Computed values

H:Si(110) surface, reaction SnCl2(g) + H* → SnHCl2* (insertion in a surface bond) at a surface Si atom, 1.25 nm² cell; r²SCAN+rVV10 (remark: not checked against measurements); reactant E_ad (negative for exothermic adsorption): -0.58 eV; product energy relative to the isolated reactants: -0.47 eV
α-cristobalite SiO2(101) with 4.9 single Si-OH groups per nm², reaction O-HfBr3* + H2O → O-HfBr2(OH)* + HBr (co-reactant's ligand exchange; following O-H* + HfBr4 → O-HfBr3* + HBr; the grafted Hf is bonded to one O and one OH of the surface), 1.63 nm² cell; HSE06-D3(BJ)//r²SCAN+rVV10 (remark: not checked against measurements); pre-reaction adsorption energy, negative when bound: -0.94 eV; energy of reaction between isolated reactants and isolated products: 0.33 eV; energy change from separated reactants to products still adsorbed on the surface: 0.12 eV; desorption energy of the gas-phase product: 0.21 eV